Calculated properties

formula  system  method  remark  classical barrier for electron capture at charge state 0 (configuration-coordinate diagram) [eV]  Marcus barrier height for electron trapping at the defect with charge 0 [eV]
monoclinic hafnia  Cd dopant on a Hf site (Cd_Hf), overall spin moment 0 μB when the defect charge is 0, 1 μB when it is -1  hybrid DFT (HSE06)  a lower electronic state was found; one charge is never the lowest (negative U); one vibration describes it poorly; from an extrapolated curve; such barriers missed their lab check, and real ones can be far lower  0.00  0.06